crystal & space group & method & result \\
\hline
HfTiNb14 & Cmmm & r2SCAN & ρλ along the worst axis 8.61 ×10⁻¹⁶ Ω m² \\
AgMnOSe & P4/nmm & r2SCAN & ρλ along the worst axis 938 ×10⁻¹⁶ Ω m² \\
Zr4CuAl & P4/mcc & r2SCAN & ρλ along the worst axis 19.8 ×10⁻¹⁶ Ω m²; degree of spin polarization of the current 7 % \\
Hf2Ti4Ge3C3 & C2/c & r2SCAN & ρλ along the worst axis 26.2 ×10⁻¹⁶ Ω m² \\
AgZnAl2 & C2/m & r2SCAN & ρλ along the worst axis 12.4 ×10⁻¹⁶ Ω m² \\
Pd2IrSe6 & C2/m & r2SCAN+rVV10 & ρλ along the worst axis 41.2 ×10⁻¹⁶ Ω m² \\
V5Cr5P6 & Amm2 & r2SCAN & ρλ along the worst axis 26.4 ×10⁻¹⁶ Ω m²; degree of spin polarization of the current -32 % \\
LaAu10Bi & Pmmm & r2SCAN & ρλ along the worst axis 26.0 ×10⁻¹⁶ Ω m² \\
Ba2Ca3Rh2 & C2/m & r2SCAN & ρλ along the worst axis 47.4 ×10⁻¹⁶ Ω m² \\
Ti4TaRh3 & P4/mmm & r2SCAN & ρλ along the worst axis 23.7 ×10⁻¹⁶ Ω m² \\
SrNi4As2 & R-3m & r2SCAN & ρλ along the worst axis 96.7 ×10⁻¹⁶ Ω m² \\
BaBi5 & Immm & r2SCAN+rVV10 & ρλ along the worst axis 19.3 ×10⁻¹⁶ Ω m² \\
WMo & Cmme & r2SCAN & ρλ along the worst axis 8.82 ×10⁻¹⁶ Ω m² \\
Mn5Rh6Si & Immm & r2SCAN & ρλ along the worst axis 47.6 ×10⁻¹⁶ Ω m² \\
Mg5PdSn & P4/mmm & r2SCAN & ρλ along the worst axis 17.1 ×10⁻¹⁶ Ω m² \\
Sc8C3Se2 & C2/m & r2SCAN & ρλ along the worst axis 28.5 ×10⁻¹⁶ Ω m²; degree of spin polarization of the current 11 % \\
CrTi3S8 & R-3m & r2SCAN+rVV10 & ρλ along the worst axis 99.0 ×10⁻¹⁶ Ω m² \\
Sr2MgAu3Ge4 & P-4m2 & r2SCAN & ρλ along the worst axis 40.1 ×10⁻¹⁶ Ω m² \\
NiPtAl2 & P4/mmm & r2SCAN & ρλ along the worst axis 8.55 ×10⁻¹⁶ Ω m² \\
Pd3In2S2 & R-3m & r2SCAN & ρλ along the worst axis 42.0 ×10⁻¹⁶ Ω m² \\
Ca5Rh19P12 & P-62m & r2SCAN & ρλ along the worst axis 73.6 ×10⁻¹⁶ Ω m² \\
SrAg2In & Pnma & r2SCAN & ρλ along the worst axis 51.5 ×10⁻¹⁶ Ω m² \\
LaMg2Cu2 & I4/mmm & r2SCAN & ρλ along the worst axis 10.8 ×10⁻¹⁶ Ω m² \\
YScCr2Si2C & Cm & r2SCAN & ρλ along the worst axis 81.8 ×10⁻¹⁶ Ω m² \\
Nb3Fe8Cu & R3m & r2SCAN & ρλ along the worst axis 21.6 ×10⁻¹⁶ Ω m²; degree of spin polarization of the current 16 % \\
Y3MgAgAu2Ga2 & Amm2 & r2SCAN & ρλ along the worst axis 40.2 ×10⁻¹⁶ Ω m² \\
Fe5Rh6Pt & Cmmm & r2SCAN & ρλ along the worst axis 16.0 ×10⁻¹⁶ Ω m²; degree of spin polarization of the current 69 % \\
dhcp Gd & - & r2SCAN & ρλ along the worst axis 528 ×10⁻¹⁶ Ω m² \\
InGa8Al2 & C2/m & r2SCAN & ρλ along the worst axis 12.5 ×10⁻¹⁶ Ω m² \\
Pd8PtTe2 & C2/m & r2SCAN & ρλ along the worst axis 22.3 ×10⁻¹⁶ Ω m² \\
Ni4GaP & Pmc21 & r2SCAN & ρλ along the worst axis 33.1 ×10⁻¹⁶ Ω m² \\
Zr3Cu9Al2 & Immm & r2SCAN & ρλ along the worst axis 18.8 ×10⁻¹⁶ Ω m² \\